- Sr2IrTaO6 (strontium iridium tantalum oxide) in C2/m, (31-2) facet: DFT (r2SCAN) (remark: may be polar) surface energy 1.59 J/m2
- intermetallic VPd6Au in P4/mmm: DFT (r2SCAN) shear modulus 56 GPa, Young's modulus 153 GPa
- O7Si2Ti2 in C2/m: hybrid DFT (HSE06) theoretical least direct gap 3.18 eV, density 3.62 g/cm³
- HfTi5N6 (hafnium titanium nitride) in C2/m, (131) facet: the study of adsorption in HSE06 (starting from r2SCAN's structures) adsorption energy of H by HSE06 -0.32 eV, adsorption energy of Cl by HSE06 -2.32 eV, adsorption energy of H less that of Cl by HSE06 2.00 eV
- Y3AlN (yttrium aluminum nitride) in Pm-3m: r2SCAN+rVV10 shear modulus 73 GPa, Young's modulus 175 GPa
- intermetallic NbWNi6 in Pmm2: DFT (r2SCAN) density 11.07 g/cm³, energy above competing phases -5 meV/atom, cohesive energy 5.47 eV/atom, states at Fermi level 0.58 per eV per atom
- AgCd2S2ScSe2 in Cm, neutral selenium vacancy, Se-rich chemical potentials: r2SCAN+rVV10 formation energy 1.88 eV
- BaMg8Zn15S24 in P1, (-111) surface: DFT (r2SCAN) surface energy 0.45 J/m2
- TlLuS2 (thallium lutetium sulfide) in R-3m: DFT (r2SCAN) shear modulus 31 GPa, Young's modulus 78 GPa
- BaCa4Co4O32P8Sr3 in P1: r2SCAN+U density 3.89 g/cm³, energy above competing phases 21 meV/atom
- L12 Rh3Ti (221) surface: DFT (r2SCAN) surface energy 2.53 J/m2
- PbTm2Se4 (lead thulium selenide) in I-42d: hybrid DFT (HSE06) (remark: 4f levels left out) theoretical least direct gap 2.60 eV, theoretical band gap with spin-orbit coupling 2.05 eV
- intermetallic TiPd2Cu (100) surface in Pmmn: DFT (r2SCAN) surface energy 1.72 J/m2
- MgIn2Se2S2 in R-3m: DD-r2SCANH with spin-orbit coupling excess of the least direct gap over the band gap by DD-r2SCANH 0.00 eV
- BaNb4O11 in P6322: hybrid DFT (HSE06) theoretical band gap 4.14 eV
- KCu3Sb2 in C2/m: DFT (r2SCAN) shear modulus 19 GPa, Young's modulus 48 GPa